Computed values

Task: estimate the r2SCAN+D3(BJ) result for FrRuF$_6$ [R$\bar{3}$m, rhombohedral].
Answer: average volume per atom 19 Å³/atom

Q: What does TPSS give for α-PbO2-type tin dioxide (remark: doubtful)?
A: The harmonic average of the effective mass of holes over crystal directions is 2.195 m0.

Q: What does HSE give for a neutral Mg-site vacancy (V$_{\mathrm{Mg}}$) (site 1 of 2) in Mg$_2$CdZn$_3$O$_6$ [Pm, monoclinic] (24-atom cell, from the pure elements) (remark: doubtful: it includes the strain energy of another functional's geometry)?
A: The E$_f$ is 9.3 eV.

Q: What does HSE06+D3(BJ) give for Te at the Se position (Te$_{\mathrm{Se}}$) (next to 3 Zr) in ZrSn$_3$S$_6$Se$_2$ [P3m1, trigonal] (1 in 6) (remark: doubtful: it includes the strain energy of another functional's geometry)?
A: The ΔE$_{sub}$ is 0.9 eV.

Q: What does SOGGA give for a MgAc$_2$O$_4$(100) slab [I4/mmm, tetragonal] (7.9 Å film) (remark: doubtful: it includes the strain energy of another functional's geometry)?
A: The surface energy σ is 1.0 J/m2.

Task: estimate the r²SCAN result for a Co$_4$Zn(110) slab [I4/m, tetragonal] (3.9 Å film).
Answer: surface energy σ 2.6 J/m2

Task: estimate the HSE result for a thin (001)-oriented layer of NiCu (about 12 Å thick, with Ru for the outermost Cu).
Answer: theoretical E$_{gap}$ 0.0 eV

Task: estimate the DFT-LDA result for the (110) surface of HfTiTaPd [P4mm] (11.4 Å film).
Answer: D(E) averaged from about 0.2 eV below to about 0.2 eV above E$_F$ 1.181 states/eV per atom